Simulation summary

LDA gives HNbSe$_{2}$ (R3m, No. 160) a calculated band gap of 1.27 eV. HSE06 predicts that Mn$_{2}$MoSi (Fm$\bar{3}$m, No. 225) has a calculated band gap of 0.00 eV. HSE06 gives AlNi$_{6}$Zr (P4/mmm, No. 123) a calculated band gap of 0.00 eV. HSE06 gives Cd$_{2}$PbS$_{2}$Se (P1, No. 1) a calculated band gap of 1.68 eV.